Calculated properties

According to rVV10, a two-dimensional structure of Sn4SeS7 has a mean electron mass of 0.39 m_e.

According to DFT-PBEsol, trirutile MgTa2O6 (+3.6% [001] uniaxial strain, lateral dimensions fixed) (remark: doubtful: the k-points may have missed a band edge, or a crossing of bands) has a mean electron mass of 1.25 m_e.

According to DFT (LDA), Cs3YBr6 (space group Fm-3m, no. 225) (under 1.5 GPa) has a mean electron mass of 0.34 m_e.

According to DFT-PBEsol, Sr4PtO6 (space group R-3c, no. 167) (+2% [1-100] uniaxial strain, lateral dimensions fixed) (remark: doubtful) has a mean electron mass of 2.32 m_e.

According to DFT-PBEsol, paratellurite (TeO2) (-3% (100) biaxial strain) has a mean electron mass of 0.78 m_e.

According to DFT-PBEsol, BaSr3F8 (space group R-3m) (-0.5% biaxial strain in the (0001) plane) has a mean electron mass of 0.50 m_e.

At the DFT (LDA) level, GaAl3B2N6 (space group P3m1) shows a mean electron mass of 0.51 m_e.

At the GLLB-SC level, SnGeSi2O8 (space group P3) (+2.4% biaxial strain in the (0001) plane, other dimensions held) shows a mean electron mass of 0.74 m_e.

According to DFT-PBEsol, Lu2S3 (space group R-3c) (-2% uniaxial strain along [11-20]) (remark: doubtful) has a mean electron mass of 0.84 m_e.

At the PBE+D3 level, In5P4As (space group I-4) shows a mean electron mass of 0.03 m_e.

According to DFT-PBEsol, CaCdB4H16 (space group Cmm2, no. 35) has a mean electron mass of 1.02 m_e.

According to DFT-PBE, ScCu2InO4 (space group P-3m1, no. 164) (+2% [1-100] uniaxial strain, lateral dimensions fixed) has a mean electron mass of 0.48 m_e.

At the PW91 level, AlGaB2N4 (space group Amm2, no. 38) (+2% uniaxial strain parallel to [001]) shows a mean electron mass of 0.49 m_e.

At the DFT-PBE level, ZnGa2S2Se2 (space group C2, no. 5) shows a mean electron mass of 0.18 m_e.

At the r2SCAN+D4 level, In3AlN4 (space group Pm, no. 6) (-1.5% (100) biaxial strain) shows a mean electron mass of 0.11 m_e.

According to mBJ, In5AlP6 (space group Pm, no. 6) has a mean electron mass of 0.13 m_e.

At the DFT-PBEsol level, Mg6S4TeSe (space group P3, no. 143) (-2.4% (0001) biaxial strain) shows a mean electron mass of 0.23 m_e.

At the DFT-PBE level, a two-dimensional structure of SnSe (in-plane εxx = εyy = -1%) (remark: doubtful) shows a mean electron mass of 0.11 m_e.

At the AM05 level, GeSi2N4 (space group Pm, no. 6) (-3% uniaxial strain parallel to [001]) shows a mean electron mass of 0.41 m_e.

At the MS2 level, anti-CdCl2-type Cs2O (space group R-3m) shows a mean electron mass of 0.40 m_e.

According to WC, Li2TaNbO6 (space group C2, no. 5) (+1.5% [010] uniaxial strain, lateral dimensions fixed) has a mean electron mass of 2.04 m_e.

According to rVV10, WMoSe2Te2 (space group P-6m2, no. 187) (+1.5% uniaxial strain parallel to [1-100]) has a mean electron mass of 0.49 m_e.

At the DFT-PBE level, PbZnSe2 (space group P3m1) shows a mean electron mass of 0.38 m_e.

According to DFT-PBEsol, Tl2N2O3S3 (space group Pm, no. 6) (remark: doubtful) has a mean electron mass of 0.96 m_e.

According to DFT-PBEsol, Zn4SeTe3 (space group P-4m2, no. 115) has a mean electron mass of 0.08 m_e.

According to LAK, Ca2NH (space group P-6m2, no. 187) (under 6 GPa) has a mean electron mass of 3.26 m_e.

At the DFT-PBE level, Al5P4As (space group Imm2, no. 44) (remark: doubtful) shows a mean electron mass of 0.33 m_e.

At the WC level, AlGa3P4 (space group P-43m, no. 215) shows a mean electron mass of 0.31 m_e.

According to PBE+D3, Ba3Si2 (space group P43212, no. 96) (remark: doubtful) has a mean electron mass of 0.96 m_e.

According to PW91, Cd2Sn6SSe5Te2 (space group Pm, no. 6) (with the lattice vectors of Sn6Ge2SSe5Te2) has a mean electron mass of 0.33 m_e.

According to DFT-PBEsol, CdZnW2O8 (space group P2) (+3% biaxial strain in the (100) plane, other dimensions held) has a mean electron mass of 1.75 m_e.

According to DFT-PBEsol, In3Ga2AlP6 (space group P3m1, no. 156) has a mean electron mass of 0.18 m_e.